Crystal; Symmetry; Case; Method; Remark; Result
PdTiSi2; Pmc21; (001) biaxial strain, ε = +3%; DFT-PBEsol; doubtful: the average over energy may be far from the value at the Fermi level itself, and can even change the other way; near-Fermi-level density of states (DOS, window half-width ≈ 0.2 eV) 0.422 states/eV per atom
Zn6MoV; P4/mmm; (100) biaxial strain, ε = +2.4%; DFT-PBEsol; -; "near-Fermi-level density of states (DOS, window half-width ≈ 0.2 eV) 0.323 states/eV per atom; E(ε) − E(0) 8.925 meV per atom; mean in-plane stress σ∥ (positive = tensile) 4.941 GPa"
Pt2YSi2; I4/mmm; -; AM05; -; near-Fermi-level density of states (DOS, window half-width ≈ 0.2 eV) 0.567 states/eV per atom
RuTiHfN3; P3m1; -; optB86b-vdW; -; near-Fermi-level density of states (DOS, window half-width ≈ 0.2 eV) 0.440 states/eV per atom
PtSi; P63mc; -; DFT-r2SCAN; -; "near-Fermi-level density of states (DOS, window half-width ≈ 0.2 eV) 0.303 states/eV per atom; average Fermi velocity 9.796 10⁵ m/s"
Pb3La; Pm-3m; in the LaIn3 lattice; PBE+D3; doubtful; "near-Fermi-level density of states (DOS, window half-width ≈ 0.2 eV) 0.578 states/eV per atom; average Fermi velocity 5.689 10⁵ m/s"
CoIr2Ru3; P-3m1; -; DFT-PBEsol; -; "near-Fermi-level density of states (DOS, window half-width ≈ 0.2 eV) 1.057 states/eV per atom; spin polarisation in the vicinity of the Fermi level -7.00 %; maximum site-projected spin moment 1.269 μ_B"
VWN2; Imm2; +0.8% uniaxial strain along [001]; r²SCAN+rVV10; -; "near-Fermi-level density of states (DOS, window half-width ≈ 0.2 eV) 0.524 states/eV per atom; average Fermi velocity 3.861 10⁵ m/s"
NbTiHfN3; I4mm; ε_[110] = -0.5%, uniaxial; DFT-PBE; -; near-Fermi-level density of states (DOS, window half-width ≈ 0.2 eV) 0.380 states/eV per atom
MgIrAs2; R3m; -; DFT (LDA); -; "near-Fermi-level density of states (DOS, window half-width ≈ 0.2 eV) 0.510 states/eV per atom; average Fermi velocity 5.195 10⁵ m/s"
Al3Mo; P4/mmm; in the CoAl3 lattice; PBEsol+SOC; -; "near-Fermi-level density of states (DOS, window half-width ≈ 0.2 eV) 0.527 states/eV per atom; average Fermi velocity 5.344 10⁵ m/s"
PbPt6Sb; P4/mmm; -; vdW-DF2; -; near-Fermi-level density of states (DOS, window half-width ≈ 0.2 eV) 0.546 states/eV per atom
Mo3W; R-3m; -; AM05; -; "near-Fermi-level density of states (DOS, window half-width ≈ 0.2 eV) 0.567 states/eV per atom; average Fermi velocity 7.644 10⁵ m/s"
Cu2Sb; P4/nmm; -1% uniaxial strain along [110]; DFT-r2SCAN; -; "near-Fermi-level density of states (DOS, window half-width ≈ 0.2 eV) 0.272 states/eV per atom; E(ε) − E(0) 0.408 meV per atom; uniaxial normal stress (compression negative) -0.861 GPa"
RuCu2Ni; P4/mmm; -; DFT-PBE; -; "near-Fermi-level density of states (DOS, window half-width ≈ 0.2 eV) 1.448 states/eV per atom; spin polarisation in the vicinity of the Fermi level -44.30 %; maximum site-projected spin moment 0.803 μ_B; directionally averaged bare plasma frequency 4.571 eV; ħω_p,ab 4.812 eV; c-axis Drude plasma frequency 4.044 eV"
AlInPSb; P3m1; (10-10) biaxial strain, ε = +1%; DFT-PBE; -; "near-Fermi-level density of states (DOS, window half-width ≈ 0.2 eV) 0.087 states/eV per atom; E(ε) − E(0) 1.741 meV per atom; mean in-plane stress σ∥ (positive = tensile) 0.980 GPa"